First-principles data

With r²SCAN, we obtain for the (Hf(Al)–Mg(Al)) defect complex in corundum (Al₂O₃) (defect charge of 0) a Bader charge of Al (mean over 2 atoms 3.6 Å from the defect's centre) of 2.51 e and a Bader charge of O (one atom 5.2 Å from the defect's centre) of -1.67 e.
Calculations on a surface Al atom (bonded to 3 N, and to Ru of the adsorbate; 0.3 Å above the adsorbate-free surface's top heavy atom) beside intact adsorbed Ru(EtCp)2 on bare AlN(10-10) surface (θ = 0.59 nm⁻²) with r²SCAN on r²SCAN+rVV10 geometries (remark: partly dissociated, with a bond stretched by over 18%) yield a Bader charge of Al (ground state) of 2.24 e and a Bader charge of Al (with the core hole, counting its charge) of 1.91 e.